Calculations on W3Al in P4/mmm, No. 123 with DFT-PBE yield a heat of formation of 0.1 eV/atom. Calculations on TlZn2GaTe4 in Ama2, No. 40 with DFT-r2SCAN yield a heat of formation of -0.5 eV/atom. Calculations on Tl2SrV4O12 in P4/mmm with r²SCAN+rVV10 yield a heat of formation of -2.4 eV/atom. Calculations on BaAgSF in P4/nmm, No. 129 with DFT-r2SCAN yield a heat of formation of -2.3 eV/atom. Calculations on CsRbPtAs2 in Cmcm, No. 63 with DFT-r2SCAN yield a heat of formation of -0.6 eV/atom. Calculations on CaVF6 in Fm-3m with r²SCAN+U yield a heat of formation of -3.5 eV/atom. Calculations on LaCu2AuSi in I4mm, No. 107 with DFT-r2SCAN yield a heat of formation of -0.5 eV/atom. Calculations on Li4Mn2P3 in C222, No. 21 with DFT-r2SCAN yield a heat of formation of -0.7 eV/atom.